{"compound": "K3TmSc2O6", "space_group": "C2/m", "method": "r2SCAN", "remark": "4f levels left out", "calculated band gap Eg [eV]": 4.30}
{"compound": "CuIrRh4", "space_group": "C2/m, No. 12", "method": "HSE06", "calculated band gap Eg [eV]": 0.00}
{"compound": "Tl2MgMnF6", "space_group": "Fm-3m", "method": "HSE06", "calculated band gap Eg [eV]": 4.82}
{"compound": "Fr2NiO2", "space_group": "I4/mmm", "method": "HSE06", "calculated band gap Eg [eV]": 4.18}
{"compound": "Ga4Ni4Y3", "space_group": "I-43m, No. 217", "method": "r2SCAN", "calculated band gap Eg [eV]": 0.00}
{"compound": "Co2NiSe4", "space_group": "Fd-3m, No. 227", "method": "HSE06", "calculated band gap Eg [eV]": 0.00}
{"compound": "CrSe5Ta", "space_group": "P21/m, No. 11", "method": "r²SCAN+rVV10", "calculated band gap Eg [eV]": 0.00}
{"compound": "Ba2Bi4CaIn2", "space_group": "C2/m, No. 12", "method": "HSE06", "calculated band gap Eg [eV]": 0.00}
{"compound": "Am2BaS5Zn", "space_group": "I4/mcm, No. 140", "method": "HSE06", "calculated band gap Eg [eV]": 1.26}
{"compound": "BiP4Y5", "space_group": "R-3m, No. 166", "method": "HSE06", "calculated band gap Eg [eV]": 0.00}
{"compound": "MgO6V2Zr", "space_group": "P1, No. 1", "method": "r²SCAN+U", "calculated band gap Eg [eV]": 1.40}
{"compound": "C18H12F4MnN2O6", "space_group": "P-1, No. 2", "method": "HSE06", "calculated band gap Eg [eV]": 2.83}
{"compound": "FInO", "space_group": "Pmmn, No. 59", "method": "HSE06", "calculated band gap Eg [eV]": 3.13}
{"compound": "Nb3Te8V", "space_group": "R-3m, No. 166", "method": "HSE06", "calculated band gap Eg [eV]": 0.00}
{"compound": "Cl4I2K2Re", "space_group": "I4/mmm, No. 139", "method": "HSE06", "calculated band gap Eg [eV]": 2.83}
{"compound": "Cu2Zn3(SO4)2(OH)6·4H2O", "space_group": "P-1", "method": "HSE06", "calculated band gap Eg [eV]": 4.52}
{"compound": "NaCaMgFeSi4O12", "space_group": "C2", "method": "HSE06", "calculated band gap Eg [eV]": 4.29}
{"compound": "BrCl3PdRb2", "space_group": "Amm2, No. 38", "method": "HSE06", "calculated band gap Eg [eV]": 2.92}
{"compound": "Rb2BiSbO4", "space_group": "C2", "method": "HSE06", "calculated band gap Eg [eV]": 3.01}
{"compound": "Cu2Ho2O2SSe", "space_group": "P4mm, No. 99", "method": "HSE06", "remark": "4f levels left out", "calculated band gap Eg [eV]": 2.49}
{"compound": "Cs2F6RbTi", "space_group": "P-1, No. 2", "method": "HSE06", "calculated band gap Eg [eV]": 3.30}
{"compound": "ScSbTe", "space_group": "I4/mmm", "method": "HSE06", "calculated band gap Eg [eV]": 0.00}
{"compound": "Ag6Ca5Sr", "space_group": "P2/m, No. 10", "method": "r2SCAN", "calculated band gap Eg [eV]": 0.00}
{"compound": "InMg2Ni3", "space_group": "P63/mmc, No. 194", "method": "r2SCAN", "calculated band gap Eg [eV]": 0.00}